Calculated properties

* Ti2W2C3 (space group R3m), neutral C vacancy (next to 6 Ti), 28-atom cell, from the pure elements: r²SCAN formation energy 1.8 eV
* TaCrB₄ (tantalum chromium boride) (space group P6/mmm, #191), Ti incorporated on the Cr sublattice (Ti(Cr)), sublattice concentration 1/4: r²SCAN (remark: doubtful) substitution energy -2.0 eV
* AsGaInSb(110) (space group P222₁, #17), 13.0-Å-thick slab: HSE calculated smallest direct gap 1.118 eV
* SmRh (space group Pm-3m): PBEsol+DMFT largest lasting moment of a d shell in the paramagnet 0.083 μB, largest instantaneous moment of a d shell 1.199 μB, mass enhancement of the quasiparticles 1.105
* ScZrGa4 (space group Imm2), Ta substituting for Sc, 25% Ta: PBEsol+SOC density of states within about 0.4 eV of the Fermi level 0.326 states/eV per atom
* Al₂AsBP₂ (space group P3m1, #156), neutral As vacancy (V(As)), calculated in a cell of 54 atoms: DFT-LDA (remark: doubtful: the moment doesn't fit the electron count, so bands are partly filled on this k-mesh) net spin moment of the cell 0.544 μB, largest spin moment on one atom 0.133 μB
* intermetallic Fe₂Pd₅ (space group P1̄, #2), Al incorporated on the Fe sublattice (Al(Fe)), sublattice concentration 1/8: TASK density of states within about 0.4 eV of the Fermi level 0.571 states/eV per atom, spin polarisation near the Fermi level -55.74 %, net spin moment of the cell 28.97 μB, largest spin moment on one atom 3.592 μB
* CdSeTe₂Zn₂ (space group C222, #21), neutral Se antisite on the Te site (Se(Te)), calculated in a cell of 24 atoms: HSE calculated widest gap near the Fermi level 0.708 eV, calculated gap between filled and empty levels 0.708 eV
* Cr3Si-type NiV₃, In incorporated on the Ni sublattice (In(Ni)), sublattice concentration 1/8: r²SCAN lattice constant a 4.676 Å, mean distance from the doped site to its 12 nearest neighbours 2.705 Å, change in volume per atom 2.629 %
* CeNi₂P₂ (cerium nickel phosphide) (space group I4/mmm, #139), neutral Ce vacancy (V(Ce)), vs. pure elements, 25 atoms/cell: MS0 (remark: doubtful: it includes the strain energy of another functional's geometry) formation energy 3.9 eV
* GdSeO3Cl (space group Pnma), (010) surface, 3.5 Å film: HSE ionization potential 7.9 eV
* As₃Ga₅NP(010) (space group Cm, #8), 7.6-Å-thick slab: HSE calculated smallest direct gap 2.086 eV